Calculated properties

Formula; Symmetry; experiment; Method; Remark; Calculated E_gap [eV]
K2GeAs2; Ibam; -; HSE06; -; 1.57
Bi2GeO5; Cmc21; Bi2GeO5 (orthorhombic, Cmc21): optical gap = 3.35 eV (powder, nanostructure, from absorption edge near 370 nm, nanosheet microflowers, UV-vis diffuse reflectance); HSE06; -; 3.75
ordered In₀.₂Ga₀.₈Sb; R3m, no. 160; -; HSE06; -; 0.45
ZnBa₃ON₂; P4/mmm, no. 123; -; HSE06; -; 1.29
SnPd₈; I4/mmm, no. 139; -; r2SCAN; -; 0.00
Zn₂SrAs₂; P-3m1, no. 164; -; HSE06; -; 1.10
MoAs₂O₇; P2₁/c, no. 14; -; r²SCAN+U+rVV10; -; 2.97
TiYSbO₆; P-31c, no. 163; -; HSE06; -; 4.75
K₃TbP₂O₈; P-3m1, no. 164; -; r2SCAN; 4f levels left out; 5.69
BiLiSi₂O₆; C2/c, no. 15; -; HSE06; -; 5.10
Ti₇HfBa₈O₂₄; I4/mmm, no. 139; -; HSE06; -; 3.28
Y6WO12; R-3; -; HSE06; -; 4.53